PET-OMat-S (machine-learned potential) run on AsBaNi [P-6m2] finished: elastic modulus C44 = 24.71 GPa, Poisson's ratio (Voigt–Reuss–Hill average) = 0.289, speed of sound (longitudinal, polycrystalline) = 3.982 km/s, aggregate shear-wave velocity V_S = 2.168 km/s, elastic Debye temperature θ_D = 248.4 K
SevenNet-l3i5 (machine-learned potential) run on ordered Zn0.5Hg0.5Se [P3m1] finished: elastic modulus C44 = 13.18 GPa, Poisson's ratio (Voigt–Reuss–Hill average) = 0.355, speed of sound (longitudinal, polycrystalline) = 3.240 km/s, aggregate shear-wave velocity V_S = 1.535 km/s, elastic Debye temperature θ_D = 171.0 K
SevenNet-l3i5 (machine-learned potential) run on Al2C2HfSc3 [P3m1] finished: elastic modulus C44 = 61.32 GPa, Poisson's ratio (Voigt–Reuss–Hill average) = 0.250, speed of sound (longitudinal, polycrystalline) = 5.939 km/s, aggregate shear-wave velocity V_S = 3.428 km/s, elastic Debye temperature θ_D = 437.3 K
PBEsol run on AsNi3Zn2 [R-3m] finished: elastic modulus C44 = 63.26 GPa, intraband plasma frequency ω_p (isotropic average) = 4.696 eV, ω_p (basal plane) = 3.450 eV, ħω_p,c = 6.508 eV, direction-averaged ρλ = 10.22 10⁻¹⁶ Ω m², ρ_0λ within the basal plane = 15.63 10⁻¹⁶ Ω m²
PET-OMat-S (machine-learned potential) run on ordered Zn0.4Cd0.6S0.6Te0.4 [R3m] finished: elastic modulus C44 = 15.64 GPa, Poisson's ratio (Voigt–Reuss–Hill average) = 0.329, speed of sound (longitudinal, polycrystalline) = 3.773 km/s, aggregate shear-wave velocity V_S = 1.906 km/s, elastic Debye temperature θ_D = 210.8 K
PET-OMat-S (machine-learned potential) run on RhTi2V [P4/mmm] finished: elastic modulus C44 = 73.98 GPa, Poisson's ratio (Voigt–Reuss–Hill average) = 0.337, speed of sound (longitudinal, polycrystalline) = 5.824 km/s, aggregate shear-wave velocity V_S = 2.890 km/s, elastic Debye temperature θ_D = 392.2 K
PET-MAD-S 1.6 (machine-learned potential) run on LaRuSc [P4/nmm] (remark: doubtful: it relaxed to a cell whose proportions differ from the given one's by over 8%) finished: elastic modulus C44 = 12.83 GPa, Poisson's ratio (Voigt–Reuss–Hill average) = 0.400
PBEsol run on Ba2AsCl [P4/mmm] finished: elastic modulus C44 = 12.50 GPa, Poisson's ratio (Voigt–Reuss–Hill average) = 0.256, speed of sound (longitudinal, polycrystalline) = 3.606 km/s, aggregate shear-wave velocity V_S = 2.064 km/s, elastic Debye temperature θ_D = 210.3 K